Simulation summary

tetragonal SnCd₄Se₅ [I4/mmm, no. 139]
functional: DFT-HSE06
DOS near EF (about ±0.2 eV): 0.087 states/eV per atom